Calculated properties

1. GeSi5C5Sn (P3m1), +0.8% equibiaxial strain in (0001): GGA-PBEsol density of states within about 0.4 eV of the Fermi level 0.121 states/eV per atom, energy relative to the unstrained cell 1.910 meV/atom, mean in-plane stress, positive in tension 2.727 GPa
2. RbTaF3 (Pm-3m): GGA-PBEsol (remark: doubtful: a missing or small moment may come from starting with too little spin, or none) density of states within about 0.4 eV of the Fermi level 0.918 states/eV per atom
3. Ir2CuMg (Cmm2): SOGGA density of states within about 0.4 eV of the Fermi level 0.725 states/eV per atom
4. Ta2NbS6 (Cm): r²SCAN+D3(BJ)-ATM+SOC density of states within about 0.4 eV of the Fermi level 0.627 states/eV per atom